Calculated properties

## HfTi₄NbN₆ (P4mm), lead-on-hafnium substitution (Pb_Hf), substituted fraction x = 1/4
N12 results
remark: doubtful: it includes the strain energy of another functional's geometry
substitution energy E_sub: 7.6 eV

## MgZn₃O₄ (I4/mmm)
MACE-MPA-0 (machine-learned potential) results
V/N: 10 Å³ per atom

## cubic Nb₃Sn, calcium-on-niobium substitution (Ca_Nb), substituted fraction x = 1/24
HSE06 results
substitution energy E_sub: 1.8 eV

## RhPdZnGa (F4̄3m), (110) facet, film thickness 12.7 Å
PBEsol results
surface energy σ: 1.4 J m⁻²

## Ca₂Pd₄SnGe₃ (C222), zinc-on-germanium substitution (Zn_Ge) (4-fold site), substituted fraction x = 1/9
r2SCAN results
average DOS within approximately ±0.4 eV of the Fermi level: 0.453 states/eV per atom

## CdHgO₂ (R3̄m), (112̄0) facet, film thickness 7.0 Å
TPSS results
remark: doubtful: it includes the strain energy of another functional's geometry
surface energy σ: 0.4 J m⁻²

## Ta3B2 (P4/mbm)
PET-OMat-S (machine-learned potential) results
ΔHf: -0.7 eV per atom

## Pt₃In₄ (R3̄m), neutral platinum interstitial (Ptᵢ), 28-site supercell
HSE06 results
average DOS within approximately ±0.4 eV of the Fermi level: 0.356 states/eV per atom

## SrMgGe3 (Cmcm), (110) surface, 8.5 Å film
r2SCAN+rVV10 results
average DOS within approximately ±0.2 eV of the Fermi level: 0.284 states/eV per atom

## Zr₂PtSi₂Ge (Pmn2₁), (100) facet, film thickness 8.1 Å
r2SCAN+SOC results
average DOS within approximately ±0.2 eV of the Fermi level: 0.475 states/eV per atom

## Hf4BC3 (Pm-3m)
PBEsol results
average DOS within approximately ±0.4 eV of the Fermi level: 0.255 states/eV per atom

## CaNi₃O₄ (Pm3̄n), sulfur-on-oxygen substitution (S_O), substituted fraction x = 1/16
r2SCAN results
unit-cell edge length a: 5.465 Å
average nearest-neighbor distance at the 3-coordinate dopant site: 2.079 Å
per-atom volume change ΔV/V0: 3.834 %

## Zr₆VNiO₂ (Amm2)
PBEsol results
net spin moment: 0.0 μ_B/atom

## SrCaNCl (R3m), (112̄0) facet, film thickness 7.5 Å
HISS results
calculated smallest direct gap: 1.975 eV

## FePt₂Ni (P4/mmm)
r2SCAN results
unit-cell edge length a: 3.858 Å
cell length c: 3.637 Å
experiment: a = 3.871, c = 3.635 Å (ferronickelplatinum)

## NaAuPbTe₂ (P1̄)
r2SCAN results
unit-cell edge length a: 4.986 Å
b: 7.941 Å
cell length c: 8.337 Å